Computed values

compound; symmetry; case; theory; remark; formation energy from the elements [eV per atom]
Al2GaScP4; Pm; -; DFT-r2SCAN; -; -0.75
SnZnAsP; Cc; -; PET-OMat-S (machine-learned potential); -; -0.19
Mg2CdZn3O6; P31m; -; DFT-PBE; -; -1.75
SnGeSi4O12; C222; -; DFT-PBE; doubtful: it includes the strain energy of another functional's geometry; -2.23
TiMo2; P21/m; -; DFT-PBE; doubtful: it includes the strain energy of another functional's geometry; -0.07
Ti3Pb2BaO9; P3m1; -; DFT-PBE; -; -2.58
WMoTe3S; -; sheet; PET-OMat-S (machine-learned potential); -; -0.33
Mo3WTe4SSe3; Pm; -; rev-vdW-DF2; -; -0.45
TaW; Cmmm; -; DFT-PBE; -; -0.06
Tl3VS4; I-43m; -; TPSS; doubtful: it includes the strain energy of another functional's geometry; -0.58
SiGe2C5; I-42m; -; DFT-PBEsol; -; 0.43
VHf3Si4Ge4; C222; -; LAK; doubtful: it includes the strain energy of another functional's geometry; -0.22